First-principles data

At the RPBE level, Li5Mg (P-62m) shows a near-Fermi-level density of states (DOS, window half-width ≈ 0.2 eV) of 0.464 states/eV per atom.
According to PBE, PtSb2 (P-3m1) has a near-Fermi-level density of states (DOS, window half-width ≈ 0.2 eV) of 0.554 states/eV per atom and a mean magnitude of the group velocity on the Fermi surface of 9.173 10⁵ m/s.
At the PBE level, IrCu(110) (P4/mmm) (7.5 Å thin film) shows a near-Fermi-level density of states (DOS, window half-width ≈ 0.2 eV) of 1.651 states/eV per atom.
At the PBE level, the (010) surface of Ga3Sn (Cm) (5.2 Å film) shows a near-Fermi-level density of states (DOS, window half-width ≈ 0.2 eV) of 0.609 states/eV per atom.